Calculated properties

Formula & Space group & System & Theory & Remark & Surface formation energy [J m⁻²] \\
\hline
HfTiBi(010) slab & No. 62 & 7.6 Å film & PET-OMAD-S (machine-learned potential) & - & 1.54 \\
Al2B2P3Sb(11-20) slab & No. 160 & 3.7 Å film & hybrid DFT (HSE06) & doubtful: it includes the strain energy of another functional's geometry & 0.64 \\
Sc2O & P-3m1 & (11-20) surface, 6.4 Å film & DFT-PBEsol & - & 1.36 \\
CaTiN2(100) slab & No. 59 & 3.6 Å film & DFT (LDA) & doubtful: it includes the strain energy of another functional's geometry & 1.28 \\
Au2Cu(001) slab & No. 139 & 5.5 Å film & DFT-PBEsol & - & 1.00 \\
AgInHfS3 & Cmcm & (110) surface, 7.0 Å film & MS0 & doubtful: it includes the strain energy of another functional's geometry & 0.47 \\
In3BiTe(010) slab & No. 11 & 9.4 Å film & vdW-DF-cx & doubtful: it includes the strain energy of another functional's geometry & 0.41 \\
IrCoAl2(110) slab & No. 123 & 4.1 Å film & hybrid DFT (HSE06) & doubtful: it includes the strain energy of another functional's geometry & 2.03 \\